DFT results

ordered Cd0.5Hg0.5Se0.25Te0.75 in R3m | HSE06 hybrid DFT | computed minimum direct energy gap: 0.307 eV
Sn2In in Pnnm | HSE06 hybrid DFT (remark: doubtful: it includes the strain energy of another functional's geometry) | formation enthalpy: 0.2 eV/atom
TiIrGe in F-43m | DFT (PBEsol) | bulk modulus B0: 176 GPa
Y3Sc2AlN6 in P4/mmm | HSE12 | average volume per atom: 13 Å3/atom
CuCa2O2F2 in I4/mmm | HSE06 hybrid DFT (remark: doubtful: the cell is unstable against strain in DFT) | C11: 211.2 GPa | C12: 66.95 GPa | C13: 47.57 GPa | C33: 209.3 GPa | C44: -102.9 GPa
Sn3HgPb2S6 in P-31m | HSE06 hybrid DFT | average volume per atom: 25 Å3/atom
ZnAg2GeTe4 in I-4 | PBEsol+D3(BJ) (remark: doubtful: it includes the strain energy of another functional's geometry) | formation enthalpy: 0.0 eV/atom
ordered In0.6Ga0.4As0.2Sb0.8 in R3m | WC (remark: doubtful: it includes the strain energy of another functional's geometry) | formation enthalpy: -0.1 eV/atom